Simulation summary

We ran CCSD(T)//ωB97X-D3(BJ) on the gas-phase ion-pair formation e⁻ + Ga(SiH3)2 → Ga(SiH3)⁺ + SiH3⁻ + e⁻ (remark: not checked against measurements) and found that its thermochemical threshold E_th(0 K) is 7.48 eV.
We ran CCSD(T)//ωB97X-D3(BJ) on dissociative electron capture by gaseous SiHBrI2 to give SiBrI2⁻ and atomic hydrogen (remark: not checked against measurements) and found that its thermochemical threshold E_th(0 K) is 0.39 eV.
We ran CCSD(T)//ωB97X-D3(BJ) on the gas-phase dissociative electron attachment e⁻ + ZnEt(OMe) → ZnEt + OCH3⁻ (remark: not checked against measurements) and found that its thermochemical threshold E_th(0 K) is 2.29 eV.
When dissociative ionization of gaseous NbBr2 into NbBr + Br⁺ + 2 e⁻ by electron impact is calculated with ωB97M-V//ωB97X-D3(BJ) (remark: not checked against measurements), the thermochemical threshold E_th(0 K) is 15.94 eV.
When the electron-induced heterolytic cleavage TiOCl → TiCl⁺ + O⁻ in the gas phase is calculated with r2SCAN-D4//ωB97X-D3(BJ) (remark: not checked against measurements), the thermochemical threshold E_th(0 K) is 12.75 eV.
We ran CCSD(T)//ωB97X-D3(BJ) on the gas-phase dissociative electron attachment e⁻ + Zn(NEtMe) → Zn + NEtMe⁻ (remark: not checked against measurements) and found that its thermochemical threshold E_th(0 K) is -0.05 eV.
When the gas-phase dissociative ionization e⁻ + GeMe3(OtBu) → GeMe3 + OtBu⁺ (rearranged) + 2 e⁻ is calculated with B2GP-PLYP-D3(BJ)//ωB97X-D3(BJ) (remark: not checked against measurements), the thermochemical threshold E_th(0 K) is 9.92 eV.
We ran CCSD(T)//ωB97X-D3(BJ) on dissociative electron capture by gaseous CuI2 to give CuI⁻ and atomic iodine (remark: not checked against measurements) and found that its thermochemical threshold E_th(0 K) is 0.10 eV.
When the gas-phase ion-pair formation e⁻ + AlMe(OH) → AlMe⁺ + OH⁻ + e⁻ is calculated with CCSD(T)//ωB97X-D3(BJ) (remark: not checked against measurements), the thermochemical threshold E_th(0 K) is 10.02 eV.
We ran PBE0-D3(BJ)//ωB97X-D3(BJ) on dissociative electron capture by gaseous SiClBr2 to give SiBr2⁻ and atomic chlorine (remark: not checked against measurements) and found that its thermochemical threshold E_th(0 K) is 1.46 eV.
When the gas-phase dissociative ionization e⁻ + GeCl(NH2)3 → Ge(NH2)3 + Cl⁺ + 2 e⁻ is calculated with r2SCAN-D4//ωB97X-D3(BJ) (remark: not checked against measurements), the thermochemical threshold E_th(0 K) is 17.17 eV.
When the electron-induced heterolytic cleavage SnH2F → SnHF⁺ + H⁻ in the gas phase is calculated with r2SCAN-D4//ωB97X-D3(BJ) (remark: not checked against measurements), the thermochemical threshold E_th(0 K) is 10.19 eV.
We ran B2GP-PLYP-D3(BJ)//ωB97X-D3(BJ) on the gas-phase dissociative electron attachment e⁻ + Hf(NMe2)(OH) → Hf(OH)⁻ + NMe2 (remark: not checked against measurements) and found that its thermochemical threshold E_th(0 K) is 4.16 eV.
We ran ωB97M-V//ωB97X-D3(BJ) on the electron-induced heterolytic cleavage WF4Cl → WF3Cl⁺ + F⁻ in the gas phase (remark: not checked against measurements) and found that its thermochemical threshold E_th(0 K) is 10.08 eV.
When dissociative electron capture by gaseous SiH2ClBr to give SiHClBr + H⁻ is calculated with r2SCAN-D4//ωB97X-D3(BJ) (remark: not checked against measurements), the thermochemical threshold E_th(0 K) is 2.95 eV.
We ran CCSD(T)//ωB97X-D3(BJ) on dissociative electron capture by gaseous GeOF2 to give GeF2⁻ and atomic oxygen (remark: not checked against measurements) and found that its thermochemical threshold E_th(0 K) is 2.32 eV.
We ran PBE0-D3(BJ)//ωB97X-D3(BJ) on dissociative attachment of an electron to an isolated Cu(OAc) molecule yielding OAc⁻ and atomic Cu (remark: not checked against measurements) and found that its thermochemical threshold E_th(0 K) is 0.15 eV.
When the gas-phase dissociative electron attachment e⁻ + Ru(C4H6)(CO)2 → Ru(CO)2⁻ + 1,3-C4H6 (ligand: butadiene) is calculated with B2GP-PLYP-D3(BJ)//ωB97X-D3(BJ) (remark: not checked against measurements), the thermochemical threshold E_th(0 K) is 1.41 eV.
When the gas-phase dissociative ionization e⁻ + Al(vinyl)3 → Al(vinyl)2 + C2H3⁺ + 2 e⁻ is calculated with CCSD(T)//ωB97X-D3(BJ) (remark: not checked against measurements), the thermochemical threshold E_th(0 K) is 12.59 eV.
We ran r2SCAN-D4//ωB97X-D3(BJ) on the fragmentation of an isolated HfCl3(NCO) molecule into HfCl3⁻ and NCO upon electron attachment (remark: not checked against measurements) and found that its thermochemical threshold E_th(0 K) is 4.26 eV.
When the gas-phase ion-pair formation e⁻ + YCl2I → YClI⁺ + Cl⁻ + e⁻ is calculated with CCSD(T)//ωB97X-D3(BJ) (remark: not checked against measurements), the thermochemical threshold E_th(0 K) is 8.37 eV.
We ran CCSD(T)//ωB97X-D3(BJ) on the gas-phase dissociative ionization e⁻ + SbH2(SMe) → SbH2 + SMe⁺ + 2 e⁻ (remark: not checked against measurements) and found that its thermochemical threshold E_th(0 K) is 11.55 eV.
We ran r2SCAN-D4//ωB97X-D3(BJ) on the gas-phase dissociative ionization e⁻ + c-C4H2F6 → C4H2F5⁺ (SMILES F[C]1CC(F)(F)C1(F)F) + F + 2 e⁻ (parent molecule: 1,1,2,2,3,3-hexafluorocyclobutane) and found that its thermochemical threshold E_th(0 K) is 13.83 eV.
We ran B2GP-PLYP-D3(BJ)//ωB97X-D3(BJ) on the gas-phase dissociative electron attachment e⁻ + SeMeBr → SeMe⁻ + Br (remark: not checked against measurements) and found that its thermochemical threshold E_th(0 K) is 0.48 eV.
When the gas-phase dissociative ionization e⁻ + HfCpH2 → HfH2⁺ + Cp + 2 e⁻ is calculated with r2SCAN-D4//ωB97X-D3(BJ) (remark: not checked against measurements), the thermochemical threshold E_th(0 K) is 11.79 eV.
We ran r2SCAN-D4//ωB97X-D3(BJ) on the gas-phase dissociative ionization e⁻ + W(iPr)F5 → W(iPr)F4 + F⁺ + 2 e⁻ (remark: not checked against measurements) and found that its thermochemical threshold E_th(0 K) is 22.17 eV.
We ran r2SCAN-D4//ωB97X-D3(BJ) on the gas-phase dissociative ionization e⁻ + HfCpBr3 → HfBr3 + Cp⁺ + 2 e⁻ (remark: not checked against measurements) and found that its thermochemical threshold E_th(0 K) is 12.53 eV.
We ran PBE0-D3(BJ)//ωB97X-D3(BJ) on the gas-phase dissociative ionization e⁻ + ReH2 → ReH⁺ + H + 2 e⁻ (remark: not checked against measurements; a ground state's spin is unsure) and found that its thermochemical threshold E_th(0 K) is 9.97 eV.
We ran r2SCAN-D4//ωB97X-D3(BJ) on the gas-phase dissociative electron attachment e⁻ + GeCl4(PMe3) → GeCl3(PMe3) + Cl⁻ (remark: not checked against measurements) and found that its thermochemical threshold E_th(0 K) is -0.45 eV.
We ran PBE0-D3(BJ)//ωB97X-D3(BJ) on the reaction W(CF3)Cl5(g) + e⁻ → WCl5⁺(g) + CF3(g) + 2e⁻ (remark: not checked against measurements) and found that its thermochemical threshold E_th(0 K) is 9.34 eV.
When the electron-induced heterolytic cleavage TiOCl → TiO⁺ + Cl⁻ in the gas phase is calculated with PBE0-D3(BJ)//ωB97X-D3(BJ) (remark: not checked against measurements), the thermochemical threshold E_th(0 K) is 7.96 eV.
We ran ωB97M-V//ωB97X-D3(BJ) on the reaction Si2H5(NiPr2)(g) + e⁻ → SiH2(NiPr2)⁺(g) + SiH3(g) + 2e⁻ (parent molecule: (diisopropylamino)disilane) (remark: not checked against measurements) and found that its thermochemical threshold E_th(0 K) is 9.09 eV.